4H-carborundum [P6$_3$mc, no. 186], carbon monovacancy (V_C), 4H polytype, hexagonal (h) C site, charge +2, no free-carrier scattering, 1e20 defects/cm³, averaged over directions / r²SCAN + T-matrix and Boltzmann transport (remark: this method missed its lab check on dopants that give free carriers; the defect's scattering is probably a little low; a lower structure may have been missed; this charge state may not be the stable one) / κ$_L$ at 200 K 314 W/mK / κ$_L$ at 400 K 135 W/mK / κ$_L$ at 600 K 92.2 W/mK